First-principles data

compound  symmetry  functional  bulk modulus K [GPa]
Pd4Au3In2  C2/m  GGA-PBEsol  165
SnCSi₈  Cm  PET-MAD-S 1.6 (machine-learned potential)  89
FePt₃Ga  C2/c  GGA-PBEsol  224
CoRhF₆  R-3  CHGNet 0.3.0 (machine-learned potential)  22